According to r2SCAN+rVV10, HexSH adsorbed on bare Ru(0001) (coverage 0.99 per nm², intact) (remark: at best metastable, as a reacted form is lower in r2SCAN+rVV10) has a surface distortion energy of 0.10 eV, a molecular deformation energy on adsorption of 0.08 eV, an adsorbate-surface interaction energy E_int at the adsorbed geometry of -2.48 eV and an adsorption energy contribution from nonlocal vdW correlation of -0.76 eV.

At the ωB97M-V/SMD//B3LYP-D4 with no outer waters level, C6H5O3(1−) (solvent: water) (singlet; ligand, in any protonation state: maltolate) shows an energy of the highest occupied molecular orbital of -7.377 eV, an energy of the lowest unoccupied molecular orbital (which may be diffuse) of 1.090 eV, a continuum solvation energy of -294.1 kJ/mol and a dipole moment relative to the centre of mass of 13.27 D.

At the HSE06 on r2SCAN geometries level, a Ga atom (bonded to 5 O; 2.88 Å from the defect) at interstitial H (charge -1; as a hydroxyl; nearest metals Zn at 2.5 Å, Zn at 2.6 Å, In at 2.6 Å, In at 2.8 Å and Ga at 2.9 Å) in a-InGaZnO4 (remark: such values missed their lab check; a learned potential made the glass; metals trap two of the electrons, and in HSE06 such forms are almost never as stable as charge +1; includes a lasting rearrangement of the glass) shows a ⁷¹Ga quadrupole coupling constant (C_Q) of -26.3 MHz.

According to r2SCAN molecular dynamics, one impact of a neutral 25 eV Ar atom on reorganized amorphous Si3N4 network with fluorine and NH present (incident along the normal, aimed at a point 0.1 Å from the middle of the widest gap between the top atoms, on a line that passes 0.24 Å from H 1.7 Å below the top and 0.37 Å from N 2.5 Å below the top, slab at 0 K) (remark: not checked against measurements; the total energy wasn't well conserved; one trajectory, not a mean; a learned potential made the glass) has a KE of reflected Ar of 2.10 eV and a fraction of incident energy retained by the reflected Ar of 8.4 %.

At the rev-vdW-DF2 level, CH2OH adsorbed on Rh(111) with a precoverage of 3.0 CH2CHCH2 nm⁻² (1.01 nm² cell) shows a Bader charge on the adsorbate (net) of -0.14 e, an adsorbate-induced work function change of -0.04 eV and a highest adsorbate normal-mode frequency (harmonic approximation) of 3492 1/cm.

At the RPBE + transition-state theory with r2SCAN vibrations level, Al2Ca (Fd-3m) (0.2 at.% excess Al) (remark: the same calculation in r2SCAN missed its lab check on diffusion in compounds; a lower path may exist) shows an Arrhenius activation energy of the Al net-transport diffusion coefficient (not the tracer one) at 300 °C of 2.16 eV, a log₁₀(D / cm² s⁻¹) for net Al transport at 100 °C (non-tracer) of -27.6, a log₁₀(D / cm² s⁻¹) for net Al transport at 300 °C (non-tracer) of -19.9 and a log₁₀(D / cm² s⁻¹) for net Al transport at 400 °C (non-tracer) of -17.0.

At the RPBE-D3//r2SCAN+rVV10 level, AlMe2Cl adsorbed on Si(100)-(2×1), with one Br on each dimer atom (coverage 0.85 per nm², reacted: split into AlCH3ClBr (with Br from the surface, unbound) and CH3 (on Si), 1 Al-C bond opened) (remark: not checked against measurements; counts from the monomer, though the vapour can be largely dimers; other products may be lower) shows an energy of reactive adsorption from the gas phase, negative for exothermic adsorption of -1.18 eV.

At the r2SCAN+rVV10 level, AlMe2Cl adsorbed on bare amorphous HfO2 (coverage 0.84 per nm², intact) (remark: not checked against measurements; one small patch, and a learned potential made the glass; counts from the monomer, though the vapour can be largely dimers) shows a binding energy to the surface (negative if bound) of -3.27 eV.

At the HSE06 on r2SCAN geometries level, heavily fluorine-doped β-Ga2O3 (C2/m) with dopants occupying 5.56% of the oxygen sites (3.2×10²¹ atoms/cm³) (periodic array of neutral dopants, site beside 3 Ga (1 of them tetrahedral), at the undoped r2SCAN lattice, site symmetry m, no spin-orbit coupling) (remark: this method missed its lab check; another form is close in energy, and other methods may prefer it) shows a Burstein–Moss shift ΔE_BM (undoped host, rigid bands, same electron concentration) of 1.958 eV, a m*_e,opt of the undoped host in the RBA at matched carrier density of 0.564 mₑ and a rigid-band unscreened plasma energy of the pristine host at equal electron density of 2.78 eV.

According to rev-vdW-DF2//r2SCAN+rVV10, the etch step (*O)SiF3 + HF(g) + NH3(g) → *OH + NH3(g) + SiF4(g) (HF breaking the last Si-O back bond, with NH3 as the proton's relay; once the site has reacted with 2 HF) on a-SiO2 with 4.1 OH/nm² (at a site where one Si atom starts bonded to F at 1.56, F at 1.57, F at 1.57, O at 1.60 Å, 1.45 nm² cell) (remark: r2SCAN+rVV10 missed its lab check on barriers; one patch of a glass that a learned potential made; one site of one small amorphous model; the surface is metastable, as it has a lower form) has an activation barrier from an intermediate of 0.50 eV, a transition-state energy relative to the separated reactants of -1.00 eV, a reverse activation energy from an intermediate of 0.50 eV and an effective activation energy E_a,eff (largest uphill climb from any state to a later one, desorption included) of 1.24 eV.

According to B3LYP-D4/C-PCM, the Si-N scission intermediate (SiCN model cluster: Si(OH)3-N(CH3)2, etching species: HF2⁻, solvent: water) (3 further explicit waters, etchant at 1 mol/L, associative path; at this point: adduct) has an internuclear distance of the scissile Si–N bond to the leaving group of 1.971 Å, an internuclear separation R(Si–F) of the new bond of 1.723 Å and an angle between the newly formed bond and the leaving-group bond of 180 deg.

According to rev-vdW-DF2, Cr-for-Mo substitution in a freestanding monolayer of MoSi2N4 (remark: such values missed their lab check) has a charge-state transition level (0/−) referenced to the VBM of 1.90 eV, a charge-state transition level (0/−) under the CBM of -0.14 eV and a vacuum-aligned ε(0/-1) of -3.68 eV.

At the transition-state theory on optB88-vdW//r2SCAN+rVV10 level, the reaction C2H3O2* + H2O → AcOH + OH* at a full inhibitor layer of acetic acid (bound by AcOH + OH* → C2H3O2* + H2O; 5.6 per nm²) on Cu2O(100) with 5.6×10¹⁴ cm⁻² bridging OH (copper native oxide model) (1.43 nm² cell, gas at 10 Pa) (remark: r2SCAN+rVV10 missed its lab check on layers' densities and losses; the reference surface relaxed to a lower form) shows an Arrhenius activation energy for desorption of the gaseous product at 250 °C of 0.76 eV and a 250 °C desorption rate constant of the gaseous product, as log10(k/s⁻¹) of 10.5.

At the DFT (PBEsol) level, the scandium gold germanide ScAuGe (P6_3mc) (r2SCAN structure) shows a Sharvin conductance per unit area through the (0001) plane of 0.0738 ×10¹⁵ S/m², a Sharvin conductance per unit area through the (10-10) plane of 0.0744 ×10¹⁵ S/m², a Sharvin conductance per unit area through the (11-20) plane of 0.0734 ×10¹⁵ S/m² and a Sharvin conductance per unit area through the (10-11) plane of 0.0759 ×10¹⁵ S/m².

At the ωB97M-V/SMD//B3LYP-D4 level, the aqueous oxidation of the Si-Ge bond of Si(OH)3-GeH3 (a cluster model of SiGe) by peracetic acid (3 further explicit waters, etchant at 1 mol/L, multistep oxidation) (remark: this method missed its lab check; ωB97M-V's barriers for Ge and SiGe are far above those from measured etch rates) shows an activation free energy at 25 °C (largest rise from the reactants or any earlier minimum) of 81.2 kJ/mol, a log10 of the reaction rate per bond in 1/s from the Eyring equation at 25 °C with 1 M etchant of -1.4 and a log k_2 (Eyring, per bond, k_2 in M⁻¹ s⁻¹, 25 °C, infinite dilution) of -1.4.

At the DFT (r2SCAN) level, an In atom (bonded to 6 O; to 5 O without the defect; 3.14 Å from the defect) at interstitial H (charge -1; as a hydroxyl; nearest metals In at 2.7 Å, In at 2.8 Å, In at 2.9 Å, In at 3.0 Å and In at 3.1 Å) in a-In2O3 (remark: such values missed their lab check, which had only other elements; a learned potential made the glass; it may ionize in a larger cell; metals trap two of the electrons, and in HSE06 such forms are almost never as stable as charge +1) shows a quadrupole coupling constant C_Q of ¹¹⁵In of -208 MHz and a quadrupolar asymmetry parameter η_Q of 0.67.

At the PBE0-D3(BJ)//ωB97X-D3(BJ) level, the gas-phase dissociative electron attachment e⁻ + SnH(OMe) → SnH + OCH3⁻ (remark: not checked against measurements) shows a thermochemical threshold at 0 K of 1.73 eV.

According to LAK, O-substituted N site in an a-HfO2 stack with TiN(001) electrodes on both sides and 5.2 more O per square nanometre (4.3 Å inside the electrode from interface 1, at a site bonded to 6 Ti, 8.6×10¹³ per cm²) (remark: one site in one model) has a Bader charge of the O atom of -1.48 e.

According to transition-state theory on rev-vdW-DF2//r2SCAN+rVV10, the reaction MoO2Cl2 → MoO2Cl* + Cl* at a full inhibitor layer of pivalic acid (bound by tBuCOOH → C5H9O* + O* + ½ H2; 2.6 per nm²), less one molecule per cell, on clean Mo(110) (1.54 nm² cell, gas at 10 Pa) (remark: not checked against measurements; an upper limit; with estimated vibrations) has a log10 of the site-normalised net rate (s⁻¹) at 250 °C, parallel reactions not considered of 4.2, a log10 of the site-normalised net rate (s⁻¹) at 400 °C, parallel reactions not considered of 4.2 and a log10 of the site-normalised net rate (s⁻¹) at 550 °C, parallel reactions not considered of 4.1.

At the r2SCAN+rVV10 level, one Pt atom on free-standing monolayer 1T-TiS2 with two S vacancies, one in each face and as close as they can be (remark: this method missed its lab check; the empty opening is metastable) shows a binding energy at the global-minimum site with respect to the free atom, positive if bound of 5.75 eV, a transition-state energy for penetration relative to the free atom of -4.81 eV, an adsorption energy at the most stable site relative to bulk Pt, negative if more stable than the bulk of 0.36 eV, a relative energy of the pass-through transition state (zero: Pt atom in its bulk) of 1.30 eV, a ΔE_min (ref. adatom on pristine sheet) of -1.06 eV and an energy change from an adatom on the pristine sheet to the transition state for crossing the sheet of -0.12 eV.

According to transition-state theory on rev-vdW-DF2//r2SCAN+rVV10 (no better than guessing on published processes), the initial uptake of HfCl4 after the inhibitor C6H6 (100 Pa; a layer with a one-molecule gap in each cell wherever it stays) on bare Ru(0001) versus amorphous HfO2 with 6.7 OH per nm² (precursor at 10 Pa) (remark: this method missed its lab check on sticking probabilities; first steps on ideal surfaces, not a film's selectivity; one patch of a glass that a learned potential made; this approach missed its lab check on selectivity; uptake on HfO2 may be too high; uptake on Ru(0001) may be too high) has a decadic logarithm of the uptake rate ratio r(Ru(0001))/r(HfO2) at 150 °C of 0.0.

According to harmonic transition-state theory on r2SCAN+rVV10//rev-vdW-DF2, SiCl3CH3(ads) → SiCl2CH3(ads) + Cl(ads) on Si-terminated IrSi(011) (axes b < a < c) (remark: the same calculation in rev-vdW-DF2 missed its lab check on barriers; further bonds break past the saddle) has a log10(k_1/s⁻¹), forward step, T = 200 °C of 4.4, a log10(k_1/s⁻¹), forward step, T = 300 °C of 5.7, a log10(k_1/s⁻¹), forward step, T = 400 °C of 6.6, a log10(k_rev/s⁻¹) at 300 °C, per site at unit coverages of -9.7 and a log10 of the reactive sticking coefficient at 300 °C of -5.7.

At the CCSD(T)//ωB97X-D3(BJ) level, the gas-phase dissociation nBuNH2 → CH3CH2CH2CH2NH + H (parent molecule: butylamine) (remark: not checked against measurements) shows a dissociation energy at 0 K of 4.21 eV.

At the r2SCAN + T-matrix and Boltzmann transport level, Re(Al) in wurtzite aluminium nitride (charge +2, 2 unpaired electrons, no free-carrier scattering, 1e20 defects/cm³) (remark: this method missed its lab check on dopants that give free carriers; leaves out scattering by the defect's spin or reorientation) shows an average phonon-defect scattering rate at 2 THz due to the mass difference only of 7.4 ns⁻¹, an average phonon-defect scattering rate at 3 THz due to the mass difference only of 130 ns⁻¹, an average phonon-defect scattering rate at 4 THz due to the mass difference only of 550 ns⁻¹, an average phonon-defect scattering rate at 6 THz due to the mass difference only of 88 ns⁻¹, an average phonon-defect scattering rate at 8 THz due to the mass difference only of 56 ns⁻¹ and an average phonon-defect scattering rate at 12 THz due to the mass difference only of 76 ns⁻¹.

According to HISS, H(i) in alpha-aluminum(III) oxide (R-3c) (net spin 0 μB at charge +1 and 1 μB at charge 0) (remark: one charge is never the lowest (negative U); one vibration describes it poorly; such values missed their lab check) has a S (q = +1, from the q = 0 geometry) of 28, an effective harmonic phonon energy of the q = +1 potential energy curve in the +1/0 configuration coordinate diagram of 175 meV and an effective harmonic phonon energy of the q = 0 potential energy curve in the +1/0 configuration coordinate diagram of 75 meV.

At the PBEsol ΔSCF on r2SCAN+rVV10 geometries level, a surface Ru atom (bonded to 6 Al and 4 Ru, and to O of the adsorbate; level with the adsorbate-free surface's top heavy atom) beside intact adsorbed HCOOH on pristine RuAl(110) (coverage 1.00 per nm²) (remark: its lab check passed, but had no case like this; at best metastable, as a reacted form is lower) shows a Ru 3d5/2 CLS relative to the substrate component of 0.01 eV.

According to rev-vdW-DF2, Nb(CH3)3Cl2 adsorbed on Si-terminated NbSi2(10-12) (remark: this method missed its lab check on binding energies) has a harmonic-oscillator adsorption free energy at 10 Pa, 200 °C of 0.02 eV, a harmonic-oscillator adsorption free energy at 10 Pa, 300 °C of 0.37 eV and a harmonic-oscillator adsorption free energy at 10 Pa, 400 °C of 0.72 eV.

According to PBE0-D3(BJ)//ωB97X-D3(BJ), the gas-phase dissociative electron attachment e⁻ + RuCl(CO) → Ru(CO) + Cl⁻ (remark: not checked against measurements; a ground state's spin is unsure) has a thermochemical threshold at 0 K of 0.07 eV.

According to DD-PBE0, an interstitial O2 molecule in amorphous In-Ga-Zn oxide (In:Ga:Zn = 4:1:1) (at a site beside a void where it rests at charge 0 as a triplet O2 molecule, with O bonded to Zn at 2.33 Å, and O bonded to no metal, Fermi level at the conduction band minimum, against O2 gas) (remark: a learned potential made the glass; not checked against measurements, and a related check on crystals missed; without dispersion; one site in one model) has a formation energy at charge 0 of 1.03 eV, a formation energy at charge -1 of 0.40 eV and a formation energy at charge -2 of -0.36 eV.

According to optB88-vdW//rev-vdW-DF2, the reaction cyclo[CH(SiI2)CHCHCHCH]* → (Cp)* + SiI2* on Si-terminated hexagonal MoSi2(10-11) (remark: the same calculation in rev-vdW-DF2 missed its lab check; the surface itself rearranges) has an activation barrier relative to the adsorbed reactant of 0.82 eV.

According to HSE06 (partly with r2SCAN force constants) + T-matrix and Boltzmann transport, Zn(C) in 4H-carborundum (4H polytype, hexagonal (h) C site, charge +1, 3 unpaired electrons, no free-carrier scattering, averaged over directions) (remark: the same calculation in r2SCAN missed its lab check on dopants that give free carriers; the defect's scattering is probably a little low; leaves out scattering by the defect's spin or reorientation; rough, as it's largely extrapolated to long waves; from a small supercell, whose images affect the defect strongly) has a lattice thermal conductivity at room temperature for a defect concentration of 1 × 10²¹ cm⁻³ of 63.2 W/m·K.

According to r2SCAN+rVV10, anatase TiO2 with 1 Nd for Ti and 1 interstitial H in 8 formula units (lowest arrangement found, stress-free, space group P1) (remark: not checked against measurements) has a smallest of the lattice parameters a, b and c of 3.747 Å, a second-largest lattice parameter of 3.748 Å, a length of the longest cell axis of 10.395 Å, a formula unit volume V_fu of 36.47 Å³ and a Δr_max from ideal atomic positions of 0.93 Å.